Computed values

At the HSE06//r2SCAN+rVV10 level, amorphous HfO2 with 6.7 OH per nm² (1.20 nm² cell) (remark: one patch of a glass that a learned potential made) shows a highest occupied energy level of the slab with respect to vacuum of -6.37 eV and a LUMO level of the slab relative to vacuum of -1.06 eV.
At the r2SCAN+rVV10 level, the etch step (*Si)2(*SiH)Si(NH2) + HF(g) → (*Si)(*SiH)SiF(NH2) + *SiH (HF breaking the Si-Si back bond) on Si(100)-(2×1) surface with one NH2 and one H per dimer (all NH2 on the same side of the dimer row) (1.18 nm² surface cell) (remark: its k-points omit Γ, so the gap may be too wide) shows an E_HOMO (slab, before reaction, vs. vacuum) of -4.53 eV and an E_LUMO − E_vac of the slab before reaction of -3.02 eV.
According to r2SCAN+rVV10, the etch step (*NH)2(*O)Si(OH) + HF(g) → (*NH)2(*O)SiF + H2O(g) (HF replacing OH) on amorphous Si2N2O with surface concentrations [NH2] = 1.7 nm⁻², [OH] = 3.4 nm⁻² and [NH] = 3.4 nm⁻² (site: Si, initial bonds: O 1.62 Å, O 1.66 Å, N 1.70 Å, N 1.73 Å, bond broken: 1.62 Å, cell area: 1.18 nm²) (remark: one patch of a glass that a learned potential made; one site of one small amorphous model; the surface is metastable, as it has a lower form) has an E_HOMO (slab, before reaction, vs. vacuum) of -5.58 eV and an E_LUMO − E_vac of the slab before reaction of -1.14 eV.
According to r2SCAN+rVV10, an inhibitor layer of butyl(dimethylamino)dimethylsilane (bound by SiMe2(nBu)(NMe2) + H* → SiC6H15* + C2H7N) on amorphous SiO2 with 4.1 OH per nm² (1.45 nm² cell, 0.7 molecules per nm²) (remark: one patch of a glass that a learned potential made; the slab has a lower form) has a vacuum-aligned highest occupied level of the slab of -7.10 eV and a slab CBM vs. vacuum of -1.60 eV.
At the r2SCAN+rVV10 level, the reaction N-H* + SiH2Cl2 → N-SiHCl2* + H2 (first ligand exchange) on NH2/NH-terminated β-Si3N4(0001) (6.0 and 6.0 nm⁻², respectively) (1.50 nm² supercell) shows a pre-reaction HOMO level of the slab relative to E_vac of -4.24 eV and a vacuum-referenced LUMO level of the slab prior to the reaction of -0.54 eV.
According to r2SCAN+rVV10, an inhibitor layer of butanethiol (bound by BuSH + OH* → C4H9S* + H2O) on hydroxylated rutile SnO2(110), with 4.7 terminal OH and 4.7 bridging OH per nm² (1.29 nm² cell, 0.8 molecules per nm²) (remark: this layer may not form) has a vacuum-aligned highest occupied level of the slab of -6.14 eV and a slab CBM vs. vacuum of -5.03 eV.
At the r2SCAN+rVV10 level, the etch step *AlF2 + HF(g) → *AlF2-F + H (on 1 N) (HF splitting its H-F bond) on AlN(0001), with three F for every four top Al atoms (1.00 nm² surface cell) (remark: one edge is a state of the slab's back; the polar slab has an unscreened field) shows an E_HOMO (slab, before reaction, vs. vacuum) of -8.38 eV and an E_LUMO − E_vac of the slab before reaction of -4.91 eV.
According to HSE06//r2SCAN+rVV10, originally adsorbate-free Ge(100) with buckled dimer rows in p(2×2) order, with 0.8 O nm⁻² added by adsorption (1.28 nm² surface cell) (remark: a rebuilt layer, which a real surface needn't reach; r2SCAN+rVV10 missed its lab check on level shifts) has a highest occupied energy level of the slab with respect to vacuum of -5.12 eV and a LUMO level of the slab relative to vacuum of -4.29 eV.
At the r2SCAN+rVV10 level, an inhibitor layer of CF3C2H4SH (bound by CF3C2H4SH + OH* → C3H4SF3* + H2O) on a-Al2O3 slab with 7.2 surface OH per nm² (lateral cell area 1.11 nm², 0.9 molecules per square nanometre) (remark: one patch of a glass that a learned potential made; the slab has a lower form) shows a vacuum-aligned highest occupied level of the slab of -5.83 eV and a slab CBM vs. vacuum of -2.41 eV.
At the r2SCAN+rVV10 level, a full inhibitor layer of acetic acid (bound by AcOH + OH* → C2H3O2* + H2O) on (0001) surface of wurtzite CoO bearing 5.7 bridging OH groups per square nanometre, representing cobalt native oxide (lateral cell area 1.40 nm², 5.7 molecules per square nanometre) shows a vacuum-aligned highest occupied level of the slab of -3.92 eV and a slab CBM vs. vacuum of -2.89 eV.
At the HSE06//r2SCAN+rVV10 level, H-adsorbed monolayer MoS2 at a coverage of 1.4 H nm⁻² (1.40 nm² surface cell) shows a highest occupied energy level of the slab with respect to vacuum of -5.07 eV and a LUMO level of the slab relative to vacuum of -3.91 eV.
At the r2SCAN+rVV10 level, the reaction O-H* + SnMe4 → O-SnMe3* + CH4 (first ligand exchange) on OH-functionalized amorphous InGaZnO4 (6.9 groups/nm²) (1.16 nm² supercell) (remark: one patch of a glass that a learned potential made) shows a pre-reaction HOMO level of the slab relative to E_vac of -5.87 eV, a vacuum-referenced LUMO level of the slab prior to the reaction of -4.00 eV and a transition-state shift in the cell's outward dipole with respect to the surface before the reaction step of 0.43 e Å.
At the HSE06//r2SCAN+rVV10 level, anatase-phase TiO2(101) slab, bare at the start, after O → 2 F replacement at 1.7 O sites per nm² (1.16 nm² surface cell) shows a highest occupied energy level of the slab with respect to vacuum of -9.25 eV and a LUMO level of the slab relative to vacuum of -5.36 eV.
At the r2SCAN+rVV10 level, a neutral In atom on Al's site in clean AlN(0001)-2×2 with Al adatoms (1.00 nm² cell) (remark: its k-points omit Γ, so the gap may be too wide) shows a highest occupied level of the slab (with In in the fifth atomic layer, relative to vacuum) of -4.46 eV and a lowest unoccupied level of the slab (with In in the fifth atomic layer, relative to vacuum) of -3.02 eV.